Simulation summary

Crystal  Case  Functional  Remark  Electron affinity [eV]
CdI2  sheet  HSE06@PBE  -  3.46
CuNiO4  sheet, +2% biaxial strain in its plane  r²SCAN  -  7.94
InGaSSe  sheet  PBE+D4  -  4.63
ScInSb2S6  sheet  MS2  doubtful  4.61
Bi2Te4Zn  free-standing 2D crystal, +3.6% in-plane biaxial strain  revPBE  -  4.74
MoO8V2  free-standing 2D crystal, uniaxial strain εxx = -0.5%, x ∥ shortest lattice vector  GGA-PBEsol  doubtful  7.16
InS  free-standing 2D crystal  HSE  -  4.01
S3SeW2  free-standing 2D crystal  optB88-vdW  doubtful  4.27
PtTe2  free-standing 2D crystal  r²SCAN  -  4.09
BrIn2P  free-standing 2D crystal  PBE+D3(BJ)  -  5.28
SSeSn  free-standing 2D crystal, uniaxial strain of -1.5% in the sheet plane, transverse to the shortest primitive vector  HSE06@PBE  doubtful  5.30
Bi2S3  free-standing 2D crystal  DFT-LDA  -  5.48
Sn2SeS3  sheet, +0.75% biaxial strain in its plane  GGA-PBE  -  5.33
PtS2  free-standing 2D crystal  DFT-LDA  -  4.76
GeS  free-standing 2D crystal  GGA-PBEsol  -  3.29
Zr3S4Se2  sheet  HSE  -  4.99
Cl2P2TiZr  free-standing 2D crystal, +0.5% in-plane biaxial strain  r²SCAN  doubtful  5.67
CrPS4  free-standing 2D crystal  HSE03  -  4.52
OPb  free-standing 2D crystal, keeping the SnO lattice  HSE  -  1.62
BiSbSe2Te  sheet, +2% uniaxial strain along a shortest lattice vector  PBE+D3(BJ)  -  4.76
I2Mg  free-standing 2D crystal, uniaxial strain of +0.8% in the sheet plane, transverse to the shortest primitive vector  HSE06@PBE  -  2.37
Sn3S2Se4  sheet, +0.8% biaxial strain in its plane  HSE  doubtful  4.96
MoTe2  free-standing 2D crystal  GGA-PBE  -  3.80
GaSb3Se4Te2  free-standing 2D crystal  RPBE+D3  doubtful  4.36
SSe3SnZr  free-standing 2D crystal  HSE  doubtful: the step to a band edge, which was taken from another method's bands, may not hold here  6.17
Bi2Se2Te  sheet, -0.8% biaxial strain in its plane  DFT-LDA  -  4.90
S2W  free-standing 2D crystal  HSE06@PBE  -  3.59
Bi5SbSeTe8  free-standing 2D crystal, uniaxial strain εxx = -0.75%, x ∥ shortest lattice vector  DFT-LDA  -  4.67
Sb2SeTe2  free-standing 2D crystal, εxx = +3%, other strain components zero, x ∥ shortest lattice vector  HSE06@PBE  -  4.50
Mg2Br3F  sheet  GGA-PBEsol  doubtful  3.86
HfSSe  free-standing 2D crystal  HSE06@PBE  -  4.62
AlCl3  free-standing 2D crystal, +1% in-plane biaxial strain  PBE0@PBE  -  1.47